Computed values

Formula	Space group	System	Method	Density of states within about 0.2 eV of the Fermi level [states/eV per atom]
Sr-Au-Al-Ga compound Sr2Au3AlGa4	P-4m2	-	r²SCAN	0.396
Ni-Ga-In compound Ni6Ga2In	C2/m	with the lattice vectors of Ni6Ga2Al	HSEsol	0.399